Computed values

* orthorhombic Ti2NbAl: r²SCAN with the coupling to phonons Sommerfeld coefficient γ (r2SCAN, SOC-corrected where applicable) 9.23 mJ/(mol K²)
* thortveitite-type Mg2As2O7 in C2/m: HSE06 calculated E_g 5.5 eV
* BaY2O4 in Pnma: HSE06 ΔE_f -3.4 eV per atom
* Er7FeI12 in R-3: r²SCAN with the gap of HSE06, with independent particles optical constant k of the film at 248 nm 0.89, film refractive index at 248 nm 2.26